| Compound | Symmetry | System | Theory | Density of states within about 0.2 eV of the Fermi energy [states/eV per atom] |
|---|---|---|---|---|
| TaWGe2Si2 | - | (100)-cut slab, about 8 Å thick, orientation given in the ordered crystal's axes, with platinum in place of the outermost germanium | GGA-PBEsol | 0.670 |
| delta-TiH2 (110) surface | No. 225 | 9.3 Å thick | GGA-PBEsol | 0.556 |